Calculated properties

With DFT (r2SCAN), we obtain for SrNi2As2O8 (R-3, rhombohedral) a maximum local spin moment of 1.690 μ_B.
Calculations on Mo2Mn4Fe11C5 (C2/m, monoclinic) with DFT (PBE) yield a maximum local spin moment of 2.190 μ_B.
Calculations on MgNiO2 (R-3m) (+1.2% biaxial strain in the (0001) plane) with DFT (PBEsol) yield a maximum local spin moment of 1.510 μ_B, a total energy per atom referenced to zero strain of 2.637 meV/atom and an average in-plane stress (σ_xx + σ_yy)/2 (tensile > 0) of 4.084 GPa.
Calculations on La2MnSbO7 (Imma) with PBE+U yield a maximum local spin moment of 3.970 μ_B.